At the HSEsol level, Cs2AgI3 [Pnma] shows a net magnetic moment μ of 0.0 μB/atom.
According to DFT-PBE, NaOCN [Fdd2] has a net magnetic moment μ of 0.0 μB/atom.
At the r2SCAN+U level, LiNi3O6 [R3] shows a net magnetic moment μ of 0.3 μB/atom.
According to DFT-r2SCAN, PdPtAu [P4/nmm] has a net magnetic moment μ of 0.2 μB/atom.